When an As atom (bonded to 1 H at 1.51 Å, 1 As at 2.44 Å, 1 Ga at 2.50 Å and 1 In at 2.71 Å; bonded to the added H; 1.4 Å into the In0.5Ga0.5As from the interface) at a regular As-As bond with added 2 H (charge +2; 1.1 Å into the In0.5Ga0.5As from the interface) in a stack of Al2O3 on As-terminated In0.5Ga0.5As(001) is calculated with PBEsol ΔSCF on HSE06 geometries (remark: atoms' shifts narrowly missed their lab check; one small model of the interface; the alloy is an ordered stand-in; atoms move off their sites), the core-level As 3d binding-energy shift (relative to the same atom without the defect) is 1.21 eV, the initial-state part of the As 3d shift (relative to the same atom without the defect) is 1.02 eV and the final-state (screening) part of the As 3d shift (relative to the same atom without the defect) is 0.19 eV.